We ran PW91 on the Fe-Pt-Pd compound Fe2PtPd (P4/mmm) (ferromagnetic (001) planes stacked antiferromagnetically) and found that its magnetic moment per atom is 0.00 Bohr magnetons per atom.

We ran PBEsol on the Hf-Co-Cu compound HfCo2Cu (P3m1) (using the TiCo2Cu cell parameters) and found that its magnetic moment per atom is 0.76 Bohr magnetons per atom.